Simulation summary

With r²SCAN, we obtain for ScFe<sub>2</sub>Ga<sub>2</sub>C (P4/mmm, #123) a mean spins with what they induce (Fe) of 1.99 μB.
With r2SCAN+U shifted to the HSE06 gap, we obtain for K3AgCo2F9 (C2/m) a theoretical onset above band gap of 0.09 eV, an onset of direct absorption at 10 per μm of 1.69 eV, a direct absorption at 589 nm of 16 per μm and an efficiency of an ideal solar cell 0.5 μm thick by direct absorption of 27.5 %.
Calculations on Y<sub>2</sub>Cu<sub>3</sub>Zn<sub>4</sub> (Fmmm, #69) with r²SCAN yield an electrons per atom (filled shells, Y 4d) of 2.7, a band centre from the Fermi level (filled shells, Y 4d) of -2.35 eV, an electrons per atom (filled shells, Cu 3d) of 9.8, a band centre from the Fermi level (filled shells, Cu 3d) of -3.26 eV, an electrons per atom (filled shells, Zn 3d) of 10 and a band centre from the Fermi level (filled shells, Zn 3d) of -7.64 eV.
With r²SCAN, we obtain for Ba3CaIrO6 (R-3c) an electrons per atom (filled shells, Ba 5p) of 5.8, a band centre from the valence band top (filled shells, Ba 5p) of -12.18 eV, an electrons per atom (filled shells, Ir 5d) of 6.7, a band centre from the valence band top (filled shells, Ir 5d) of -3.42 eV, an electrons per atom (filled shells, O 2p) of 5.1 and a band centre from the valence band top (filled shells, O 2p) of -3.17 eV.
Calculations on Er<sub>5</sub>Pd<sub>2</sub>In<sub>4</sub> (Pbam, #55) with r²SCAN yield an electrons per atom (filled shells, Er 5d) of 2.1, a band centre from the Fermi level (filled shells, Er 5d) of -2.30 eV, an electrons per atom (filled shells, Pd 4d) of 9.2, a band centre from the Fermi level (filled shells, Pd 4d) of -3.76 eV, an electrons per atom (filled shells, In 5s) of 1.1 and a band centre from the Fermi level (filled shells, In 5s) of -5.88 eV.
Calculations on PdSbO<sub>4</sub> (I4<sub>1</sub>md, #109) with r²SCAN yield a magnetisation of 0.17 T and a spin polarisation at Fermi level of 99 %.
With r²SCAN, we obtain for La<sub>2</sub>Pt<sub>5</sub>Ge (Cm, #8) an interband ε2 (3 eV) of 13 and an interband ε2 (5 eV) of 9.0.
Calculations on K<sub>10</sub>SrSi<sub>12</sub> (I-43m, #217) with r²SCAN yield a theoretical least direct gap of 1.46 eV.
Calculations on CuAuZn4 (C2/m) with r²SCAN yield an absorption of a small sphere in water (400 to 700 nm) of 17 μm²/μm³ and an absorption of a small sphere in water (700 to 1350 nm) of 1.7 μm²/μm³.
Calculations on Y<sub>2</sub>FeRh<sub>4</sub>B<sub>4</sub> (Fmmm, #69) with r²SCAN yield an electrons per atom (filled shells, B 2p) of 2.4 and a band centre from the Fermi level (filled shells, B 2p) of -4.02 eV.
Calculations on TiV<sub>4</sub>Mo (F-43m, #216) with r²SCAN yield an interband ε2 (3 eV) of 18 and an interband ε2 (5 eV) of 9.6.
With r²SCAN, we obtain for LaCuP<sub>2</sub> (Fmm2, #42) a nearest neighbours (P–P) of 2.23 Å, a nearest neighbours (Cu–P) of 2.39 Å and a nearest neighbours (La–P) of 3.02 Å.